First-principles data

compound  system  theory  remark  isotropic component of the ¹⁷⁷Hf hyperfine tensor [MHz]  dipolar ¹⁷⁷Hf hyperfine coupling constant T (A∥ = a_iso + 2T) [MHz]
ferroelectric orthorhombic hafnium(IV) oxide  defect pair of a Mg-on-Hf substitution and a N-on-O substitution, charge +2, spin 1/2, on the O site with 3 Hf at a mean 2.10 Å, about C1 symmetry, nucleus: Hf with 6 O at 2.05 to 2.22 Å and 1 N at 2.31 Å, 2.31 Å from the atom with the most spin  DD-PBE0 on HSE06 geometries  the electron may be partly the host's own; the isotropic part lacks core polarization  -7.02  1.12